Relaxed structures from a DFT study of P on Ge's site next to Sn on Ge's site in Ge (Fd-3m); at the measured lattice

They can include metastable forms, forms that only their symmetry keeps from distorting, and reference structures, such as a clean host or a free molecule. Many lattices were held, and may come from another functional. Learned potentials proposed many of the starting structures, and made any amorphous part.

A supercell with the defect (214 Ge, 1 P and 1 Sn atoms, charge +1), relaxed in r2SCAN:
216
Lattice="-16.9712 0.0001 0 -0.0001 16.9732 0 0 0 -16.9735" pbc="T T T"
Ge -16.264 0.71 -16.265
Ge -10.613 0.702 -16.264
Ge -4.954 0.711 -16.263
Ge -13.434 3.534 -16.264
Ge -7.776 3.54 -16.264
Ge -2.123 3.532 -16.262
Ge -16.261 6.347 -16.261
Ge -10.606 6.362 -16.264
Ge -4.94 6.375 -16.26
Ge -13.418 9.188 -16.261
Ge -7.783 9.191 -16.264
Ge -2.101 9.185 -16.257
Ge -16.255 12.001 -16.259
Ge -10.604 12.023 -16.264
Ge -13.447 14.84 -16.262
Ge -7.783 14.854 -16.263
Ge -4.99 12.025 -16.238
Ge -2.127 14.89 -16.237
Ge -12.02 2.121 -14.852
Ge -6.366 2.125 -14.85
Ge -3.534 4.949 -14.851
Ge -9.191 4.951 -14.851
Ge -6.365 7.781 -14.853
Ge -3.527 10.631 -14.857
Ge -12.018 13.437 -14.853
Ge -0.73 13.428 -14.858
Ge -14.851 16.267 -14.855
Ge -9.194 16.269 -14.851
Ge -0.706 2.123 -14.85
Ge -14.841 4.943 -14.844
Ge -12.011 7.772 -14.844
Ge -0.684 7.769 -14.842
Ge -14.84 10.585 -14.843
Ge -9.193 10.608 -14.85
Ge -6.387 13.442 -14.829
Ge -3.54 16.291 -14.828
Ge -13.436 0.706 -13.437
Ge -7.781 0.708 -13.435
Ge -2.121 0.719 -13.424
Ge -16.264 3.533 -13.434
Ge -10.607 3.534 -13.436
Ge -4.953 3.536 -13.434
Ge -13.433 6.361 -13.433
Ge -7.779 6.363 -13.435
Ge -2.128 6.364 -13.436
Ge -16.261 9.188 -13.419
Ge -10.606 9.192 -13.434
Ge -4.94 9.187 -13.447
Ge -13.438 12.028 -13.439
Ge -7.791 12.021 -13.425
Ge -2.124 12.023 -13.419
Ge -16.26 14.839 -13.449
Ge -10.609 14.853 -13.436
Ge -4.955 14.855 -13.431
Ge -14.848 2.121 -12.023
Ge -9.192 2.123 -12.022
Ge -3.536 2.129 -12.016
Ge -12.018 4.949 -12.021
Ge -6.365 4.951 -12.023
Ge -0.703 4.954 -12.027
Ge -14.841 7.772 -12.015
Ge -9.191 7.779 -12.023
Ge -3.534 7.779 -12.021
Ge -12.025 10.606 -12.028
Ge -6.356 10.61 -12.031
Ge -0.705 10.607 -12.014
Ge -14.849 13.437 -12.023
Ge -9.199 13.44 -12.017
Ge -3.542 13.445 -12.016
Ge -12.02 16.269 -12.024
Ge -6.367 16.27 -12.02
Ge -0.707 16.258 -12.032
Ge -16.264 0.703 -10.614
Ge -10.607 0.707 -10.608
Ge -4.952 0.708 -10.606
Ge -13.436 3.534 -10.607
Ge -7.78 3.535 -10.607
Ge -2.121 3.54 -10.612
Ge -16.264 6.362 -10.605
Ge -10.607 6.363 -10.606
Ge -4.953 6.362 -10.608
Ge -13.434 9.192 -10.606
Ge -7.776 9.191 -10.612
Ge -2.123 9.19 -10.604
Ge -16.262 12.023 -10.605
Ge -10.613 12.021 -10.614
Ge -4.953 12.021 -10.606
Ge -13.435 14.853 -10.61
Ge -7.781 14.852 -10.606
Ge -2.121 14.853 -10.606
Ge -12.019 2.123 -9.195
Ge -6.365 2.122 -9.194
Ge -0.703 2.129 -9.201
Ge -3.537 4.944 -9.201
Ge -14.848 4.951 -9.193
Ge -9.192 4.95 -9.195
Ge -12.02 7.78 -9.194
Ge -6.366 7.778 -9.197
Ge -0.705 7.777 -9.195
Ge -14.846 10.609 -9.196
Ge -9.198 10.608 -9.201
Ge -3.537 10.608 -9.196
Ge -12.013 13.441 -9.203
Ge -6.365 13.438 -9.195
Ge -0.705 13.44 -9.196
Ge -14.846 16.27 -9.199
Ge -9.191 16.269 -9.195
Ge -3.535 16.269 -9.195
Ge -13.435 0.709 -7.781
Ge -7.779 0.707 -7.779
Ge -2.122 0.715 -7.788
Ge -16.264 3.542 -7.775
Ge -10.607 3.535 -7.779
Ge -4.952 3.534 -7.78
Ge -13.436 6.364 -7.778
Ge -7.781 6.363 -7.78
Ge -2.121 6.351 -7.791
Ge -16.264 9.193 -7.782
Ge -10.613 9.192 -7.775
Ge -4.954 9.191 -7.783
Ge -13.423 12.023 -7.793
Ge -7.787 12.022 -7.788
Ge -2.123 12.023 -7.786
Ge -16.262 14.855 -7.785
Ge -10.605 14.853 -7.782
Ge -4.95 14.851 -7.779
Ge -14.846 2.126 -6.369
Ge -9.191 2.123 -6.368
Ge -3.535 2.123 -6.368
Ge -6.367 4.948 -6.369
Ge -12.02 4.952 -6.368
Ge -0.707 4.96 -6.357
Ge -14.851 7.782 -6.366
Ge -9.194 7.779 -6.368
Ge -3.54 7.756 -6.39
Ge -12.028 10.611 -6.359
Ge -6.375 10.607 -6.378
Ge -0.708 10.611 -6.374
Ge -14.824 13.444 -6.391
Ge -9.191 13.439 -6.369
Ge -3.532 13.435 -6.369
Ge -12.015 16.272 -6.371
Ge -6.363 16.267 -6.366
Ge -0.703 16.278 -6.377
Ge -16.262 0.713 -4.954
Ge -10.605 0.709 -4.952
Ge -4.951 0.706 -4.95
Ge -13.435 3.538 -4.952
Ge -7.781 3.534 -4.951
Ge -2.121 3.534 -4.952
Ge -10.609 6.363 -4.952
Ge -4.955 6.359 -4.954
Ge -7.783 9.191 -4.953
Ge -2.127 9.164 -4.99
Ge -16.234 12.028 -4.99
Ge -10.605 12.022 -4.953
Ge -4.964 12.023 -4.964
Ge -13.429 14.857 -4.956
Ge -7.778 14.851 -4.951
Ge -2.123 14.866 -4.965
Ge -16.26 6.377 -4.938
Ge -13.447 9.189 -4.939
Ge -3.604 10.51 -3.605
Ge -0.605 13.51 -3.609
Ge -12.013 2.131 -3.539
Ge -6.365 2.123 -3.537
Ge -0.705 2.124 -3.539
Ge -9.199 4.945 -3.538
Ge -3.541 4.943 -3.544
Ge -14.849 4.951 -3.536
Ge -12.018 7.781 -3.536
Ge -6.387 7.757 -3.541
Ge -0.73 7.786 -3.526
Ge -14.853 10.633 -3.529
Ge -9.193 10.608 -3.539
Ge -12.011 13.445 -3.544
Ge -6.365 13.435 -3.534
Ge -14.823 16.292 -3.543
Ge -9.191 16.27 -3.538
Ge -3.532 16.27 -3.534
Ge -13.422 0.721 -2.121
Ge -7.787 0.716 -2.121
Ge -2.123 0.713 -2.122
Ge -16.262 3.533 -2.122
Ge -10.613 3.541 -2.12
Ge -4.952 3.534 -2.12
Ge -2.124 6.346 -2.122
Ge -13.438 6.367 -2.127
Ge -7.791 6.352 -2.12
Ge -16.255 9.187 -2.099
Ge -10.604 9.191 -2.122
Ge -4.99 9.165 -2.124
Ge -13.417 12.025 -2.125
Ge -7.786 12.023 -2.122
Sn -2.111 12.016 -2.115
Ge -16.234 14.891 -2.127
Ge -10.605 14.854 -2.121
Ge -4.965 14.865 -2.122
Ge -14.846 2.124 -0.708
Ge -9.198 2.129 -0.706
Ge -3.537 2.124 -0.706
Ge -0.705 4.941 -0.706
Ge -12.025 4.956 -0.704
Ge -6.356 4.959 -0.709
Ge -14.84 7.771 -0.684
Ge -9.193 7.777 -0.707
Ge -3.527 7.784 -0.73
Ge -12.011 10.608 -0.707
Ge -6.374 10.61 -0.709
Ge -14.853 13.43 -0.732
Ge -9.193 13.441 -0.707
Ge -12.028 16.26 -0.71
Ge -6.375 16.279 -0.705
Ge -0.708 16.275 -0.71
P -0.634 10.534 -0.632
Ge -3.605 13.506 -0.609
